Computed values

MACE-MPA-0 (machine-learned potential) predicts that tetragonal Co2Ge2Lu (I4/mmm) (+1.5% uniaxial strain parallel to [001]) has an average volume per atom of 15.5 A^3/atom. PET-OMAD-S+D3(BJ) (machine-learned potential) gives trigonal La4S3Sb2 (P-3m1) an average volume per atom of 29.7 A^3/atom.